Computed values

Q: What does LAK give for WTiCSi in R3m, No. 160 (remark: doubtful: it includes the strain energy of another functional's geometry)?
A: The enthalpy of formation is -0.2 eV per atom.

Task: estimate the PBE result for Hf2CdMgO6 in R3, No. 146.
Answer: enthalpy of formation -2.8 eV per atom